When the aqueous cleavage of the Si-H bond of SiH(SiH3)2-H (a cluster model of silicon) by OH⁻ (2 further explicit waters, etchant at 1 mol/L, associative path) is calculated with PBE0-D3(BJ)/SMD//B3LYP-D4 (remark: this method missed its lab check; no saddle was found, so a constrained structure stands in for it), the ΔG of TS2 vs. separated reactants (Si–H cleavage, 25 °C) is 50.0 kJ/mol. When the aqueous oxidation of the Al-Sb bond of Al(OH)2(H2O)-SbH2 (a cluster model of AlSb) by H2O2 (3 further explicit waters, etchant at 1 mol/L, multistep oxidation) is calculated with PBE0-D3(BJ)/SMD//B3LYP-D4 (remark: this method missed its lab check; includes the metal's uptake of water; the metal may hold too few waters), the TS2 free energy referenced to the free reactants (H-transfer step, T = 25 °C) is 15.0 kJ/mol and the Gibbs free energy of TS3 relative to separated reactants, Sb-O formation with Al-Sb and O-O cleavage and H transfer, at 25 °C is 21.9 kJ/mol. We ran LC-ωPBE-D3(BJ)/SMD//B3LYP-D4 on GaCl2(H2O)–SbH2 + H3O⁺(aq) (Ga–Sb acid hydrolysis, GaSb cluster model) (reactants plus 3 explicit H2O, etchant conc. 1 M, hydrolysis route) (remark: this method missed its lab check; the vibrations don't confirm a saddle; includes the metal's uptake of water; the metal may hold too few waters) and found that its ΔG of TS2 vs. separated reactants (Ga–Sb cleavage, 25 °C) is 44.7 kJ/mol. We ran PBE0-D3(BJ)/SMD//B3LYP-D4 on the aqueous cleavage of the Si-Si bond of SiH(OH)-Si on an edge of a ten-atom cage cut from silicon and capped with H, as on a (100) face (a cluster model of silicon) by acid hydrolysis with H3O⁺ (3 further explicit waters, etchant at 1 mol/L, direct path with no adduct) (remark: this method missed its lab check; in ωB97M-V/SMD it lies below a neighboring minimum, so is no barrier from that side; probably too high, as the hydronium must stay beside the bond) and found that its ΔG(TS2, 2 H transfers) vs. separated reactants at 25 °C is 115.5 kJ/mol. When the aqueous cleavage of the Si-Si bond of Si(OSiH3)(SiH3)2-SiH3 (a cluster model of silicon under its native oxide) by HF2⁻ (3 further explicit waters, etchant at 1 mol/L, associative path) is calculated with r2SCAN-D4/SMD//B3LYP-D4 (remark: this method missed its lab check; in ωB97M-V/SMD it lies below a neighboring minimum, so is no barrier from that side), the free energy of the Si–Si cleavage transition state TS2 at 25 °C relative to the reactants at infinite separation is 78.2 kJ/mol and the ΔG(TS3, 2 H transfers) vs. separated reactants at 25 °C is 75.0 kJ/mol. We ran PBE0-D3(BJ)/SMD//B3LYP-D4 on the aqueous cleavage of the Si-Si bond of SiH-Si at a corner of a ten-atom cage cut from silicon and capped with H, as on a (111) face (a cluster model of silicon) by OH⁻ (3 further explicit waters, etchant at 1 mol/L, associative path) (remark: this method missed its lab check; no saddle was found, so a constrained structure stands in for it; in ωB97M-V/SMD it lies below a neighboring minimum, so is no barrier from that side) and found that its free energy of the Si–Si cleavage transition state TS2 at 25 °C relative to the reactants at infinite separation is 30.9 kJ/mol. We ran PBE0-D3(BJ)/SMD//B3LYP-D4 on the Si–N bond-breaking reaction between H3PO4 and Si(NHSiH3)(NH2)2-NH2 (silicon nitride in the cluster approximation) under aqueous conditions (3 added explicit waters, c(etchant) = 1 mol/L, along the associative path) (remark: this method missed its lab check; in ωB97M-V/SMD it lies below a neighboring minimum, so is no barrier from that side) and found that its ΔG(TS2, 2 H transfers) vs. separated reactants at 25 °C is -34.6 kJ/mol. We ran ωB97M-V/C-PCM//B3LYP-D4 on the aqueous cleavage of the Si-O bond of Si(CH3)2-O in the ring Si(CH3)2O(SiH2O) (a cluster model of a low-k organosilicate) by H3PO4 (3 further explicit waters, etchant at 1 mol/L, associative path) (remark: this method missed its lab check; in ωB97M-V/SMD it lies below a neighboring minimum, so is no barrier from that side) and found that its ΔG(TS2, 2 H transfers) vs. separated reactants at 25 °C is 47.8 kJ/mol. When Si(SiH3)2F-H + H2O (aqueous Si–H cleavage, H3PO4-assisted, Si cluster model) (3 added explicit waters, c(etchant) = 1 mol/L, along the associative path) is calculated with ωB97M-V/C-PCM//B3LYP-D4 (remark: this method missed its lab check; in ωB97M-V/SMD it lies below a neighboring minimum, so is no barrier from that side), the TS2 free energy referenced to the free reactants (H-transfer step, T = 25 °C) is 59.5 kJ/mol. When In–P bond oxidation in In(OH)2(H2O)-PH2 (InP model cluster) by aqueous HO2⁻ (explicit solvation by 3 extra waters, 1 molar etchant, oxidation in more than one elementary step) is calculated with r2SCAN-D4/SMD//B3LYP-D4 (remark: this method missed its lab check; in ωB97M-V/SMD it lies below a neighboring minimum, so is no barrier from that side; includes the metal's uptake of water; the metal may hold too few waters), the ΔG of TS2 vs. separated reactants (In–O formation, 25 °C) is -350.5 kJ/mol. We ran ωB97M-V/C-PCM//B3LYP-D4 on the aqueous cleavage of the Si-P bond of SiH2(OH)-PH2 (a cluster model of phosphorus-doped silicon) by OH⁻ with N(CH3)4⁺ (3 extra explicit H2O, [preassociated etchant] = 1 M, associative mechanism) (remark: this method missed its lab check; in ωB97M-V/SMD it lies below a neighboring minimum, so is no barrier from that side) and found that its ΔG of TS2 vs. separated reactants (Si–P cleavage, 25 °C) is -19.4 kJ/mol. When the aqueous oxidation of the Si-Si bond of SiF3-SiH2SiH3 (a cluster model of silicon) by H2O2 (3 further explicit waters, etchant at 1 mol/L, multistep oxidation) is calculated with r2SCAN-D4/SMD//B3LYP-D4 (remark: this method missed its lab check; in ωB97M-V/SMD it lies below a neighboring minimum, so is no barrier from that side), the TS2 free energy referenced to the free reactants (H-transfer step, T = 25 °C) is 15.2 kJ/mol.